First-principles data

crystal	symmetry	system	method	result
LaPS	No. 62	at 300 K	r²SCAN	median heat-carrier speed in the least thermally conductive direction 2.1 km/s; median lifetime of heat-carrying phonons along the direction of lowest thermal conductivity 17 ps
BaAu2GeSe3S	P1	at 300 K	r²SCAN+rVV10	median heat-carrier speed in the most thermally conductive direction 1.0 km/s; median τ<sub>ph</sub> (heat carriers, highest-κ direction) 7.9 ps
Ba<sub>2</sub>CaAl<sub>2</sub>As<sub>4</sub>	No. 12	at 600 K	r²SCAN+rVV10	median heat-carrier speed in the most thermally conductive direction 1.5 km/s; median τ<sub>ph</sub> (heat carriers, highest-κ direction) 4.0 ps
Sr<sub>2</sub>BiGaS<sub>5</sub>	No. 36	at 600 K	r²SCAN+rVV10	median heat-carrier speed in the most thermally conductive direction 1.5 km/s; median τ<sub>ph</sub> (heat carriers, highest-κ direction) 3.1 ps
YbBi<sub>2</sub>O<sub>4</sub>Br	No. 123	at 600 K	r²SCAN	median heat-carrier speed in the least thermally conductive direction 1.5 km/s; median lifetime of heat-carrying phonons along the direction of lowest thermal conductivity 19 ps
VSe<sub>5</sub>	No. 63	at 600 K	r²SCAN+rVV10	median heat-carrier speed in the least thermally conductive direction 1.5 km/s; median lifetime of heat-carrying phonons along the direction of lowest thermal conductivity 19 ps
zirconium tritelluride	No. 11	at 600 K	r²SCAN+rVV10	median heat-carrier speed in the least thermally conductive direction 1.1 km/s; median lifetime of heat-carrying phonons along the direction of lowest thermal conductivity 29 ps
3R-molybdenum(IV) telluride	-	at 600 K	r²SCAN+rVV10	median heat-carrier speed in the most thermally conductive direction 2.0 km/s; median τ<sub>ph</sub> (heat carriers, highest-κ direction) 17 ps
MgB2O4	C2/c	at 300 K	r²SCAN	median heat-carrier speed in the least thermally conductive direction 3.5 km/s; median lifetime of heat-carrying phonons along the direction of lowest thermal conductivity 6.1 ps
ZnCl2	P42/nmc	at 300 K	r²SCAN+rVV10	median heat-carrier speed in the most thermally conductive direction 1.9 km/s; median τ<sub>ph</sub> (heat carriers, highest-κ direction) 3.9 ps
RbGa<sub>3</sub>(SeO<sub>3</sub>)<sub>2</sub>F<sub>6</sub>	No. 186	at 300 K	r²SCAN	median heat-carrier speed in the most thermally conductive direction 1.4 km/s; median τ<sub>ph</sub> (heat carriers, highest-κ direction) 2.0 ps
iron tribromide	No. 148	at 600 K	r²SCAN+U+rVV10	median heat-carrier speed in the least thermally conductive direction 1.3 km/s; median lifetime of heat-carrying phonons along the direction of lowest thermal conductivity 8.5 ps